First-principles data

We ran RPBE on the (0001) surface of ZnAl2 in P-3m1 and found that its RPBE ΔE_ads(*O) is -1.62 eV, its *CO adsorption energy ΔE from RPBE is -0.14 eV and its O adsorption energy minus CO adsorption energy (RPBE) is -1.48 eV.